rev-vdW-DF2 gives Zn(Me-amd) adsorbed on Rh(111) (Me-amd: N,N'-dimethylacetamidinate) a minimum adsorbate–surface Zn–Rh distance of 2.47 Å, a minimum adsorbate–surface N–Rh distance of 2.06 Å, a longest intra-adsorbate C-N bond length of 1.47 Å, an intramolecular C–C bond length of the adsorbed species of 1.51 Å and a Zn–N bond length in the adsorbate of 2.18 Å.